DFT results

With WC, we obtain for rock-salt SnAs a DOS within ~0.2 eV of E$_{F}$ of 0.310 states/eV per atom and a ⟨v$_{F}$⟩ of 15.13 10⁵ m/s. Calculations on InN (P$\bar{6}$m2, hexagonal) with AM05 yield a DOS within ~0.2 eV of E$_{F}$ of 0.233 states/eV per atom, a ⟨v$_{F}$⟩ of 3.843 10⁵ m/s and an energy relative to wurtzite of 506.9 meV/atom.